First-principles data

Crystal  Space group  Case  Method  Remark  Result
Au3Zn  Cmce  (201) surface  DFT (r2SCAN)  on (201), O next to Au and Zn, H to Au  r2SCAN final-state (FS) energy of H2O split into neighbouring adsorbates 0.44 eV
As2 Eu1 Ti1  R-3m, rhombohedral  -  DFT (r2SCAN)  the magnetic order is undecided  largest atomic magnetic moment 6.68 μ_B; magnetisation μ0M 0.00 T; absolute value of the spin polarization at EF 0.00 %; energy of the lowest non-ferromagnetic order relative to the ferromagnetic state -2 meV per magnetic atom
MgCu4Sn  F-43m  (110) surface  DFT (r2SCAN)  -  surface formation energy 1.39 J/m²
La4 O4 S2 Se1  Amm2, orthorhombic  -  hybrid DFT (HSE06)  -  calculated smallest direct band-gap energy Eg,dir 3.17 eV
NaNdFeWO6  P21  -  hybrid DFT (HSE06)  4f moments left out  net magnetization 0.00 μ_B/atom
Mo3 N1 Zn3  Fd-3m, cubic  -  r2SCANh  -  formation energy per atom -0.21 eV atom⁻¹
Cu3Au-type Mg3In  -  -  DFT (r2SCAN)  -  theoretical density 3.52 g/cm3; energy relative to the most stable decomposition products -8 meV/atom; atomisation energy per atom 2.00 eV atom⁻¹; electronic density of states at the Fermi level N(EF) 0.37 per eV per atom
Ag2 Cu1 Sb1 Te4  I-42m, tetragonal  (101) facet  DFT (r2SCAN)  -  surface formation energy 0.22 J/m²
Ba2 O9 P2 Te1  P-1, triclinic  -  DFT (r2SCAN)  -  formation energy per atom -2.61 eV atom⁻¹
Se4 Te1 Y5  C2/m, monoclinic  -  r2SCAN+rVV10  -  net magnetization 0.00 μ_B/atom
AgSc5S8  C2/m  -  G0W0 from r2SCAN (with r2SCAN's spin-orbit coupling added)  -  calculated G0W0+SOC direct band gap 2.17 eV; calculated Eg,dir − Eg (G0W0+SOC) 0.53 eV
N8 Sc3 Zr4  P-1, triclinic  (1-12) facet  DFT (r2SCAN)  -  work function Φ 2.71 eV
Bi1 Lu4 P3  I4/mmm, tetragonal  -  r2SCAN+rVV10  -  net magnetization 0.00 μ_B/atom
CaTi5O11  Pnma  -  r2SCAN+U  -  shear modulus 75 GPa; tensile modulus 196 GPa
B1 C1 Y2  C2/m, monoclinic  -  vdW-DF3-opt2  -  V/N 18.4 Å³/atom
Li2 O5 Ti1 V1  P4/nmm, tetragonal  -  r2SCAN+U  -  shear modulus 48 GPa; tensile modulus 123 GPa